crystal & symmetry & method & remark & result \\
\hline
Mg-Au-In compound Mg$_8$Au$_2$In$_3$ & Cmmm, orthorhombic & r²SCAN & - & average net Bader charge per Mg atom 1.46 e; average net Bader charge per Au atom -3.40 e; average net Bader charge per In atom -1.62 e \\
Ba-Cu-Au compound Ba$_6$CuAu & P$\bar{3}$1c, trigonal & r²SCAN & - & bulk elastic modulus 12 GPa \\
CaMnTi(PO$_4$)$_3$ & Cc, monoclinic & r2SCAN+U & - & effective hole mass along a direction tilted 3° from the normal to the b–c plane 1.5 m₀; effective mass of holes at 3° to the c-axis 2.5 m₀; b-axis hole mass m$_h$,b 3.2 m₀ \\
Ti$_3$C$_2$ (titanium carbide) & C2/m, monoclinic & r²SCAN & - & interband contribution to ε$_2$ at 0.5 eV 22; interband contribution to ε$_2$ at 0.75 eV 22; interband contribution to ε$_2$ at 1 eV 24; interband contribution to ε$_2$ at 1.25 eV 23; interband contribution to ε$_2$ at 1.5 eV 22; interband contribution to ε$_2$ at 2 eV 15 \\
rhombohedral NaAsF$_6$ & - & r²SCAN & - & As quadrupolar coupling constant C$_Q$ (absolute value) 2.03 MHz; frequency of the uppermost As NQR line 1.01 MHz; electric field gradient (EFG) V$_{zz}$ at fluorine nuclei 19.9 ×10²¹ V/m²; asymmetry parameter η of the F EFG tensor 0.04 \\
Ti-Co-Ga compound Ti$_2$Co$_3$Ga & P$\bar{3}$m1, trigonal & r²SCAN & - & C$_{11}$ 326 GPa; C$_{12}$ 110 GPa; C$_{13}$ 101 GPa; C$_{33}$ 331 GPa; C$_{44}$ 91.9 GPa; C$_{14}$ 16.4 GPa \\
Mg3Rh2Ga4 & C2/m & r²SCAN & - & interband contribution to ε$_2$ at 0.5 eV 42; interband contribution to ε$_2$ at 0.75 eV 19; interband contribution to ε$_2$ at 1 eV 21; interband contribution to ε$_2$ at 1.25 eV 19; interband contribution to ε$_2$ at 1.5 eV 16; interband contribution to ε$_2$ at 2 eV 13 \\
NiIrPt6 & I4/mmm & r²SCAN & - & bare Drude plasma energy 5.49 eV; lowest bare plasma energy over all polarisations 4.62 eV; plasmonic figure of merit −ε′/ε″ at 633 nm 0.83; solar absorptivity of the opaque material 22 %; daylight transmission at 10 nm thickness 15 %; width of the hyperbolic frequency range 0.00 eV \\
NH4LiBeF4 & Pna21 & r²SCAN & - & C$_{44}$ 14.8 GPa; C$_{55}$ 14.7 GPa; C$_{66}$ 20.6 GPa \\
Y-Au-Ga compound YAu$_3$Ga$_3$ & P2$_1$/m, monoclinic & r²SCAN & metallic, and in good metals electrons carry most of the heat & B/G 3.67; longitudinal elastic wave velocity (v$_l$) 3.56 km/s; transverse speed of sound 1.59 km/s; v$_m$ 1.80 km/s; Θ$_D$ 201 K; glass limit of κ$_{lat}$ 0.53 W/m-K \\
Pd-Cu-Sn compound Pd$_6$CuSn$_2$ & P4$_2$/mnm, tetragonal & r²SCAN & - & 4d orbital population per Pd atom (occupied states) 9.4; barycentre of the filled part of the Pd 4d band referenced to the Fermi energy -3.00 eV; 3d orbital population per Cu atom (occupied states) 9.8; barycentre of the filled part of the Cu 3d band referenced to the Fermi energy -2.39 eV; 5s orbital population per Sn atom (occupied states) 1.3; barycentre of the filled part of the Sn 5s band referenced to the Fermi energy -8.37 eV \\
Ti$_8$FeSi$_2$ (titanium iron silicide) & Immm, orthorhombic & r²SCAN & - & 3d orbital population per Ti atom (occupied states) 3.0; barycentre of the filled part of the Ti 3d band referenced to the Fermi energy -1.64 eV; 3d orbital population per Fe atom (occupied states) 6.9; barycentre of the filled part of the Fe 3d band referenced to the Fermi energy -2.26 eV; 3p orbital population per Si atom (occupied states) 3.3; barycentre of the filled part of the Si 3p band referenced to the Fermi energy -3.41 eV \\
MnSbO4 & I41md & r2SCAN+U & - & ρ 6.08 g/cm^3 \\
Cs$_2$Ni$_2$Mo$_3$O$_{12}$ (cesium nickel molybdenum oxide) & P2$_1$3, cubic & r2SCAN+U & - & E_above_hull 0.0 meV/atom; ρ 4.58 g/cm^3 \\
InGaSn6 & P4/mmm & r²SCAN & - & N(E$_F$) including spin-orbit coupling 0.50 per eV per atom \\
Cr-Ru-Ga compound CrRu$_6$Ga$_5$ & Cmmm, orthorhombic & r²SCAN & - & 3d orbital population per Cr atom (occupied states) 4.8; barycentre of the filled part of the Cr 3d band referenced to the Fermi energy -1.89 eV; 4d orbital population per Ru atom (occupied states) 7.4; barycentre of the filled part of the Ru 4d band referenced to the Fermi energy -2.16 eV; 4s orbital population per Ga atom (occupied states) 1.0; barycentre of the filled part of the Ga 4s band referenced to the Fermi energy -7.38 eV \\
SnSb4O12 & I4/mmm & r2SCAN+SOC & - & spin splitting of the valence band 0.00 meV; valence-band spin-splitting coefficient α 0.00 eV Å; SOC-induced conduction-band spin splitting 0.00 meV; CB spin-splitting coefficient α 0.00 eV Å \\
Fe$_6$GaGe (iron gallium germanide) & P4/mmm, tetragonal & r²SCAN & - & electric field gradient (EFG) V$_{zz}$ at gallium nuclei 0.07 ×10²¹ V/m²; asymmetry parameter η of the Ga EFG tensor 0.00; Ga quadrupolar coupling constant C$_Q$ (absolute value) 0.281 MHz; frequency of the uppermost Ga NQR line 0.140 MHz; electric field gradient (EFG) V$_{zz}$ at germanium nuclei 0.12 ×10²¹ V/m²; asymmetry parameter η of the Ge EFG tensor 0.00 \\
Co3CuN & Pm-3m & r²SCAN & - & minimum Co–N interatomic distance 1.86 Å; minimum Co–Cu interatomic distance 2.63 Å \\
gamma-Li$_3$VO$_4$ & - & r2SCAN+SOC & - & spin splitting of the valence band 0.00 meV; valence-band spin-splitting coefficient α 0.00 eV Å; SOC-induced conduction-band spin splitting 0.00 meV; CB spin-splitting coefficient α 0.00 eV Å \\
CsBiCrCl$_6$ (cesium bismuth chromium chloride) & C2, monoclinic & r2SCAN+U+rVV10 shifted to the HSE06 gap & - & refractive index (589 nm, 21° from c) 1.74; refractive index n$_b$ at 589 nm 1.78; index of refraction at 23° to the a-axis for a wavelength of 589 nm 1.79 \\
Sc-Ta-Pd compound Sc$_2$TaPd$_9$ & P4/mmm, tetragonal & r²SCAN & - & C$_{11}$ 267 GPa; C$_{12}$ 135 GPa; C$_{13}$ 136 GPa; C$_{33}$ 258 GPa; C$_{44}$ 104 GPa; C$_{66}$ 109 GPa \\
Y2ScRh3 & Cmmm & r²SCAN & - & spectral reflectance R(λ) at 450 nm 29 %; spectral reflectance R(λ) at 550 nm 45 %; spectral reflectance R(λ) at 633 nm 53 %; spectral reflectance R(λ) at 650 nm 55 % \\
Na$_2$Ag$_2$ThSe$_4$ (sodium silver thorium selenide) & C2/m, monoclinic & r2SCAN+rVV10 & - & 4d orbital population per Ag atom (occupied states) 9.8; occupied Ag 4d band center relative to the valence band maximum -3.93 eV; 6d orbital population per Th atom (occupied states) 2.4; 5f orbital population per Th atom (occupied states) 0.6; occupied Th 5f band center relative to the valence band maximum -1.44 eV; 4p orbital population per Se atom (occupied states) 4.8 \\
Rb4SrPu3O12 & Im-3m & r²SCAN & - & magnetization 0.21 T \\
SrCu3 & R-3m & r²SCAN & metallic, and in good metals electrons carry most of the heat & electronic thermal conductivity LσT at 300 K (Wiedemann–Franz) 84 W/m-K; B/G 2.23; longitudinal elastic wave velocity (v$_l$) 4.12 km/s; transverse speed of sound 2.18 km/s; v$_m$ 2.44 km/s; Θ$_D$ 268 K; glass limit of κ$_{lat}$ 0.65 W/m-K \\
CoAsS & Pca21 & r²SCAN & - & C$_{44}$ 103 GPa; C$_{55}$ 101 GPa; C$_{66}$ 104 GPa \\
Sr$_4$GaAs$_4$ (strontium gallium arsenide) & P4$_2$/nmc, tetragonal & r2SCAN+rVV10 & - & interband ε$_2$ averaged over 800–2500 nm 5.5 \\
SrCuZn(PO$_4$)$_2$ & P$\bar{1}$, triclinic & r2SCAN shifted to the HSE06 gap & - & long-wavelength limit of the optical refractive index n$_∞$ 1.69; clamped-ion dielectric permittivity ε(∞) 2.87; RI at 589 nm 1.71; long-wavelength Δn 0.064; Δn(589 nm) 0.071; V-number 56 \\
AgAlSeS & Cc, monoclinic & r2SCAN+SOC & - & spin splitting of the valence band 11 meV; valence-band spin-splitting coefficient α 0.19 eV Å; SOC-induced conduction-band spin splitting 0.00 meV \\
Pd$_7$AgGe$_2$ (palladium silver germanide) & I4/mmm, tetragonal & r²SCAN & - & average QTAIM atomic volume of Pd 17.1 Å^3; average QTAIM atomic volume of Ag 15.6 Å^3; average QTAIM atomic volume of Ge 12.5 Å^3 \\
SbTeAt & C2/m, monoclinic & r2SCAN+rVV10 & - & 5s orbital population per Sb atom (occupied states) 1.9; occupied Sb 5s band center relative to the valence band maximum -8.53 eV; 5p orbital population per Sb atom (occupied states) 2.7; occupied Sb 5p band center relative to the valence band maximum -3.29 eV; 5s orbital population per Te atom (occupied states) 1.9; occupied Te 5s band center relative to the valence band maximum -10.81 eV \\